ZrW2MoN4 [P3m1] by rSCAN -> electronic DOS in a window of about ±0.2 eV centered on the Fermi energy 0.353 states/eV per atom